Computed values

Crystal, Space group, Case, Method, Remark, Result
LiCd2AlSe4, I-4, -, r2SCAN, -, a-axis length 5.892 Å; lattice parameter c 11.84 Å
Ti2AlN, R3m, "neutral Ti vacancy defect (site 2 of 2), pure-element reservoirs, 28-atom supercell", optB88-vdW, doubtful: it includes the strain energy of another functional's geometry, formation energy E_f 3.3 eV
Pb4CdTe3S2, Imm2, -, MACE-MPA-0 (machine-learned potential), -, V/N 31 Å^3/atom
cadmium telluride (CdTe), Pnma, "(001) surface, 15.3 Å slab", TPSS, doubtful: it includes the strain energy of another functional's geometry, specific surface energy 0.1 J m-2
MgGa2GeN4 (100) surface, I-42m, 6.9 Å slab, PBEsol+D3, doubtful: it includes the strain energy of another functional's geometry, specific surface energy 3.5 J m-2
Zn5Cd3Hg2Se2Te8, Pm, -, PET-OMat-S (machine-learned potential), -, transverse sound velocity vt of the polycrystalline aggregate 1.705 km/s; Debye temperature ΘD from the average sound velocity 179.4 K
Fe2Pd5Au, Pbam, "neutral Au vacancy, 32-atom cell, from the pure elements", r²SCAN+rVV10, doubtful: it includes the strain energy of another functional's geometry, formation energy E_f 1.7 eV
CoPt4Ni, P4/mmm, -, PBEsol, -, magnetic moment per atom 0.7 Bohr magnetons per atom
Mg4CdHg5S2Se8, Pm, -, PBEsol, -, enthalpy of formation -0.6 eV per atom
Pd3Te2, Ibam, -, PET-OMat-S (machine-learned potential), -, V/N 20 Å^3/atom
Ba2CaLa3Ge3Sn3, C2, -, r²SCAN+D3(BJ), -, V/N 31 Å^3/atom
Ta2W2S5Se3, P3m1, "neutral Se vacancy defect (site 3 of 3), simulation box of 36 atoms", OFR2, -, density of states within about 0.4 eV of the Fermi energy 0.302 states/eV per atom